| compound | space group | system | functional | remark | formation energy [eV per atom] | experiment |
|---|---|---|---|---|---|---|
| In3P2Sb | Imm2 | - | PET-OMat-S (machine-learned potential) | - | -0.2 | - |
| Bi2GeSe2Te2 | R3m | freestanding sheet, 1 layer | r²SCAN+rVV10 | doubtful: it includes the strain energy of another functional's geometry | -0.2 | - |
| tungsten mononitride | P63mc | - | DFT (PBEsol) | doubtful: it includes the strain energy of another functional's geometry | -0.2 | WN (δ, WC-type, P-6m2): formation enthalpy = -24.5 kJ/mol, or -0.127 eV/atom (298 K) |
| O8ScTa2Y | P2 | - | r²SCAN+rVV10 | doubtful: it includes the strain energy of another functional's geometry | -3.6 | - |
| Bi6SeTe5 | P3m1 | - | DFT-LDA | - | -0.2 | - |
| hafnium trisulphide | P21/m | - | PET-OMAD-S (machine-learned potential) | doubtful: it includes the strain energy of another functional's geometry | -1.3 | - |
| InGa5P3As3 | Cm | - | PET-OMAD-S (machine-learned potential) | - | -0.3 | - |
| YScAl2N4 | P1 | - | DFT-LDA | - | -1.9 | - |
| CuPt-ordered AlInP2 | - | - | r2SCAN meta-GGA | doubtful: it includes the strain energy of another functional's geometry | -0.5 | - |
| beta-tritin tetranitride | - | - | r2SCAN meta-GGA | doubtful: it includes the strain energy of another functional's geometry | 0.2 | - |
| S6SnTaTi | R3 | freestanding sheet, 1 layer | DFT-LDA | doubtful: it includes the strain energy of another functional's geometry | -0.9 | - |
| lithium digermanate | Ccc2 | - | WC | doubtful: it includes the strain energy of another functional's geometry | -1.8 | - |
| CrMoSi2 | P21 | - | DFT-LDA | doubtful: it includes the strain energy of another functional's geometry | -0.3 | - |
| Hf3Zr3Si2O16 | F222 | - | MACE-MPA-0+D3(BJ) (machine-learned potential) | - | -3.5 | - |
| BaSr3 | Fm-3m | - | DFT (PBE) | - | 0.0 | - |
| Al2SSe | R3m | freestanding sheet, 1 layer | PET-MAD-S 1.6 (machine-learned potential) | doubtful: it includes the strain energy of another functional's geometry | -0.9 | - |
| Pt3S2Se4 | R3 | freestanding sheet, 1 layer | optB88-vdW | - | -0.3 | - |
| AlBi2In | R-3m | - | rev-vdW-DF2 | doubtful: it includes the strain energy of another functional's geometry | 0.1 | - |
| AsIn3P2 | P4mm | - | revPBE | doubtful: it includes the strain energy of another functional's geometry | 0.0 | - |
| ReSe4V | - | freestanding sheet | PET-OMat-S (machine-learned potential) | - | -0.6 | - |
| IPW | P63mc | freestanding sheet, 1 layer | PBE+D3(BJ) | - | 0.3 | - |
| magnesium silicon nitride | R-3m | - | PET-MAD-S 1.6 (machine-learned potential) | - | -1.1 | - |
| Al4MgO8Zn | F-43m | - | DFT-LDA | - | -3.2 | - |
| Bi4InSbTe9 | Cm | - | r²SCAN+D4 | doubtful: it includes the strain energy of another functional's geometry | -0.3 | - |